Crystal  Space group  System  Theory  Result
tetragonal Ge1 La2 Ru2 Si1  P4mm, no. 99  -  r2SCAN  a 4.290 Å; c-axis lattice parameter 7.134 Å
trigonal F6 Li2 Ti1  P-31m, no. 162  V_Li⁰ center, 27-atom host supercell  LDA  net spin magnetisation per cell 0.999 μ_B; maximum spin magnetic moment on a single atom 0.116 μ_B